According to RPBE on rescaled r2SCAN geometries, P bound to the Si vacancy in RhSi (space group Pnma) (remark: not checked against measurements; the lowest interstitial has a host atom off its site, which may take a high barrier to reach; in the undisturbed crystal it would dissolve less, bind to vacancies more strongly and perhaps move faster) has a common logarithm of the vacancy content per matrix atom that puts half of the P in P–vacancy complexes at 100 °C of -67.9, a common logarithm of the vacancy content per matrix atom that puts half of the P in P–vacancy complexes at 400 °C of -37.5 and a common logarithm of the vacancy content per matrix atom that puts half of the P in P–vacancy complexes at 800 °C of -23.4. According to r2SCAN-D4//rev-vdW-DF2, solid Cr(tBu-amd)2(C4H6N3) (C4H6N3 has SMILES Cc1n[n-]c(C)n1) (molecular crystal, space group C2/c, 2 formula units per primitive cell) (remark: the same calculation in rev-vdW-DF2 missed its lab check on differences between like compounds; melting and decomposition are ignored; this method overstates metal-organics' vapor pressures, on average over tenfold) has a log₁₀(P_sat/Pa) at 25 °C of -3.5, a log₁₀(P_sat/Pa) at 150 °C of 3.0, a log₁₀(P_sat/Pa) at 200 °C of 4.6, a log₁₀(P_sat/Pa) at 250 °C of 5.9 and a sublimation temperature T_sub at a vapour pressure of 1 mmHg of 401 K.